PBEsol+D3 predicts that AuZn<sub>3</sub> (I4/mmm) has a density of states within about 0.4 eV of the Fermi level of 0.245 states/eV per atom.

WC predicts that AgCu<sub>2</sub>I<sub>2</sub>Br<sub>2</sub> (P-42m) (m/n superlattice, m = 2, n = 2) has a density of states within about 0.4 eV of the Fermi level of 0.829 states/eV per atom.

r2SCAN predicts that HfTiC (R-3m) (2 + 2 superlattice) has a density of states within about 0.4 eV of the Fermi level of 0.444 states/eV per atom.

r2SCAN gives C15 HfCr<sub>2</sub> a density of states within about 0.4 eV of the Fermi level of 0.634 states/eV per atom, a shear modulus (Hill average) of 71.58 GPa, a Young's modulus (Hill average) of 192.1 GPa, an elastic constant C11 of 288.8 GPa, an elastic constant C12 of 159.2 GPa and an elastic constant C44 of 76.50 GPa.

optPBE-vdW gives Au<sub>2</sub>MnRhS<sub>4</sub> (P2) (m/n superlattice, m = 1, n = 1) a density of states within about 0.4 eV of the Fermi level of 0.391 states/eV per atom, a spin polarisation near the Fermi level of -73.93 % and a largest spin moment on one atom of 1.949 μB.

LDA+SOC predicts that Hf₂AgN (P6₃/mmc) has a density of states within about 0.4 eV of the Fermi level of 0.544 states/eV per atom.

AM05 predicts that NbVRu<sub>4</sub>Zn<sub>2</sub> (P4/mmm) (m/n superlattice, m = 2, n = 2) has a density of states within about 0.4 eV of the Fermi level of 0.676 states/eV per atom.

BLYP predicts that Mg<sub>4</sub>RhAu<sub>2</sub>Ag (R-3m) has a density of states within about 0.4 eV of the Fermi level of 0.330 states/eV per atom.

LAK predicts that Ti<sub>2</sub>Pd<sub>3</sub>Pt<sub>3</sub> (R-3m) (m/n superlattice, m = 1, n = 1) (remark: doubtful: the average over energy may be far from the value at the Fermi level itself, and can even change the other way) has a density of states within about 0.4 eV of the Fermi level of 0.614 states/eV per atom.

LDA predicts that HfCrCu<sub>6</sub> (P4/mmm) (m/n superlattice, m = 1, n = 1) has a density of states within about 0.4 eV of the Fermi level of 0.741 states/eV per atom, a spin polarisation near the Fermi level of -4.74 % and a largest spin moment on one atom of 3.124 μB.

HSE06 gives ordered Hf<sub>0.5</sub>Zr<sub>0.5</sub>Ni<sub>2</sub>Si<sub>2</sub> (Cmmm) (m/n superlattice, m = 1, n = 1) a density of states within about 0.4 eV of the Fermi level of 0.362 states/eV per atom.

LDA gives IrRhSi<sub>2</sub> (Pmn2<sub>1</sub>) (m/n superlattice, m = 2, n = 2) a density of states within about 0.4 eV of the Fermi level of 0.335 states/eV per atom.

r2SCAN predicts that Hf<sub>2</sub>Al (Cmcm) has a density of states within about 0.4 eV of the Fermi level of 0.736 states/eV per atom.

HISS gives CuPtAl<sub>3</sub> (P2/c) (m/n superlattice, m = 2, n = 2) (remark: doubtful: the k-mesh, or the interpolation on it, may be too coarse) a density of states within about 0.4 eV of the Fermi level of 0.128 states/eV per atom.

PBEsol predicts that Al<sub>2</sub>Ga<sub>2</sub>N<sub>2</sub>PAs (Amm2) (m/n superlattice, m = 1, n = 1) has a density of states within about 0.4 eV of the Fermi level of 0.104 states/eV per atom.

optB88-vdW predicts that Ta<sub>2</sub>VMn (P4/mmm) has a density of states within about 0.4 eV of the Fermi level of 0.906 states/eV per atom.

PBEsol gives Co2CuAl3 (Cmmm) a density of states within about 0.4 eV of the Fermi level of 0.531 states/eV per atom.

r2SCAN+SOC predicts that ordered Hf<sub>0.5</sub>Zr<sub>0.5</sub>CuGa (P-6m2) (m/n superlattice, m = 2, n = 2) has a density of states within about 0.4 eV of the Fermi level of 0.622 states/eV per atom.

r2SCAN gives TaVPd (P4mm) (m/n superlattice, m = 1, n = 1) a density of states within about 0.4 eV of the Fermi level of 0.887 states/eV per atom.

HSE06 predicts that Ni<sub>2</sub>AlSiGe<sub>2</sub> (P1) has a density of states within about 0.4 eV of the Fermi level of 0.183 states/eV per atom.

r2SCAN gives Fe<sub>4</sub>Pt<sub>6</sub>CoNi (P4/mmm) (m/n superlattice, m = 1, n = 1) a density of states within about 0.4 eV of the Fermi level of 0.736 states/eV per atom, a spin polarisation near the Fermi level of -58.79 % and a largest spin moment on one atom of 3.279 μB.

SCAN gives ScCu4Sn (F-43m) a density of states within about 0.4 eV of the Fermi level of 0.563 states/eV per atom.

PBEsol predicts that Sc4Mn2Fe2Si3Ge (Pm) (2 + 2 superlattice) has a density of states within about 0.4 eV of the Fermi level of 0.760 states/eV per atom, a spin polarisation near the Fermi level of -10.08 % and a largest spin moment on one atom of 1.579 μB.

r2SCAN predicts that WV2Re2Al (Imm2) (1 + 1 superlattice) has a density of states within about 0.4 eV of the Fermi level of 0.577 states/eV per atom.